First-principles data

Q: What does r2SCAN give for ScHf2Co3 [P4/mmm]?
A: The enthalpy of formation is -0.40 eV per atom.